Calculated properties

[HISS] N substituting for O near the a-Al2O3/a-InGaZnO4 interface, 1.8 Å into the amorphous InGaZnO4 from interface 2, at a site bonded to 2 In + 2 Zn, Fermi level at the VBM of amorphous InGaZnO4, against N2 molecules and O2 molecules (remark: one site in one model; not checked against measurements): E_f (q = +1) = 3.04 eV, E_f (q = 0) = 4.98 eV, E_f (q = -1) = 7.26 eV